Calculated properties

compound & symmetry & system & method & remark & result \\
\hline
tetragonal Ti2CN & I4_1/amd & silicon in an interstitial position (Si_i), an ordered alloy & optB86b-vdW on r²SCAN geometries & not checked against measurements & dissolution energy of Si, referenced to bulk Si 6.85 eV \\
orthorhombic nickel monosilicide & Pnma & fluorine trapped by the nickel vacancy, F next to 2 Si, including the vacancy's formation, F taken from HF with release of H2, removed Ni referred to the pure element & r²SCAN & not checked against measurements & E_sol (no ZPE) 3.61 eV; ZPE-corrected solution energy 3.55 eV \\
interstitial Fe in amorphous SiO2 & - & charge 0, mean over cells' lowest sites & HSE06 on r²SCAN geometries & not checked against measurements; a learned potential made the glass & solution energy relative to a free Fe atom -0.88 eV \\
a-SiCN:H (21 at.% H, Si46N32C26H28) & - & one Cl2 molecule, at one cell's lowest site, centred 2.22 Å from the nearest atom of the undisturbed glass, closest contact Cl to H 2.02 Å & r²SCAN on r²SCAN+rVV10 geometries & not checked against measurements; the glass is a bond-switching model; for the intact gas, which may also react with the glass; the gas is partly an ion, which semilocal DFT favours & E_sol (vs. free gas, < 0 if bound) 0.19 eV \\
cubic platinum & Fm-3m & bound vacancy–fluorine pair, F next to 12 Pt, including the vacancy's formation, F taken from HF with release of H2 & r²SCAN+rVV10 on rescaled r²SCAN geometries & not checked against measurements; run without spin, though r2SCAN would give the crystal moments & E_sol (no ZPE) 3.07 eV; heat of solution with the ZPE correction calculated in r2SCAN 2.98 eV \\
CuAl2 & I4/mcm & Li on Al's site & PBEsol on r²SCAN geometries & not checked against measurements & dissolution energy of Li with elemental bulk Li and Al as reference states 0.14 eV \\
interstitial Sb in amorphous SiO2 & - & charge +3, Fermi level at mid-gap, mean over cells' lowest sites & PBEsol on r²SCAN geometries & not checked against measurements; a learned potential made the glass & dissolution energy relative to bulk Sb 7.05 eV; solution energy relative to a free Sb atom 3.95 eV \\
W & Im-3m & interstitial P, most stable site, P next to 6 W, P taken from PH3 with release of H2 & r²SCAN & not checked against measurements & E_sol (no ZPE) 5.82 eV; ZPE-corrected solution energy 5.67 eV \\
low-density non-crystalline SiO2 & - & one CO2 molecule, at one cell's lowest site, centred 3 Å from the nearest atom of the undisturbed glass, closest contact C to O 3.01 Å & r²SCAN on r²SCAN+rVV10 geometries & not checked against measurements; the glass is a bond-switching model & E_sol (vs. free gas, < 0 if bound) -0.19 eV \\
hydrogenated amorphous carbon (a-C:H) with 36% H (modelled as C96H54) & - & one HF molecule, at one cell's lowest site, centred 2.75 Å from the nearest atom of the undisturbed glass, closest contact H to C 2.04 Å & r²SCAN on r²SCAN+rVV10 geometries & not checked against measurements; the glass is a bond-switching model & E_sol (vs. free gas, < 0 if bound) -0.44 eV \\
trigonal tungsten hemicarbide & P-31m & substitutional aluminum impurity at the carbon site (AlC), the lowest of the inequivalent sites & optB86b-vdW on r²SCAN geometries & not checked against measurements & heat of solution of aluminum (references: bulk Al, diamond-phase carbon) 4.48 eV \\
organosilicate glass (SiCOH) with two methyl groups to three Si (modelled as Si27C18O45H54) & - & one CO molecule, at one cell's lowest site, centred 2.77 Å from the nearest atom of the undisturbed glass, closest contact C to H 2.60 Å & PBE0-D3(BJ) on r²SCAN+rVV10 geometries & not checked against measurements; the glass is a bond-switching model & E_sol (vs. free gas, < 0 if bound) -0.25 eV \\
W2N & I41/amd & Ti on W's site & RPBE on r²SCAN geometries & not checked against measurements; the host's order may not be its lowest & dissolution energy of Ti with elemental bulk Ti and W as reference states -2.55 eV \\
orthorhombic titanium monosilicide & Pnma & fluorine trapped by the titanium vacancy, F next to 3 Ti and 3 Si, including the vacancy's formation, F taken from HF with release of H2, removed Ti referred to the pure element & r²SCAN & not checked against measurements & E_sol (no ZPE) 4.23 eV; ZPE-corrected solution energy 4.17 eV \\
interstitial Ru in amorphous Zn2SiO4 & - & charge +4, Fermi level at mid-gap, mean over cells' lowest sites & PBEsol on r²SCAN geometries & not checked against measurements; a learned potential made the glass & dissolution energy relative to bulk Ru 3.22 eV; solution energy relative to a free Ru atom -4.55 eV \\
Si36O75H6 model of amorphous SiO2 with a 1:6 OH-to-Si ratio & - & one HF molecule, at one cell's lowest site, centred 2.55 Å from the nearest atom of the undisturbed glass, closest contact H to O 1.59 Å & r²SCAN+rVV10 & not checked against measurements; the glass is a bond-switching model & E_sol (vs. free gas, < 0 if bound) -0.68 eV; ZPE correction to the solution energy 0.08 eV \\